Computed values

Q: What does r²SCAN give for Ga₄Al₃NAs₆ in R3m, #160?
A: The ρ is 4.660 g/cm3, the average distance from each atom to its closest neighbor is 2.339 Å, the cell parameter a is 3.897 Å, the c lattice constant is 66.94 Å and the mean As-site bond distance (CN = 4) is 2.421 Å.

Q: What does r²SCAN give for HfZr₇Si₄ in Amm2, #38?
A: The ρ is 6.665 g/cm3, the average distance from each atom to its closest neighbor is 2.759 Å, the cell parameter a is 5.274 Å, the cell length b is 9.359 Å, the c lattice constant is 9.381 Å and the avg. distance from Hf to its 15 NNs is 3.206 Å.